| formula | space group | system | method | mean transverse strain [%] |
|---|---|---|---|---|
| K5PdAgO2 | P4/mmm | +1% uniaxial strain along [001] | HSE06 | -0.172 |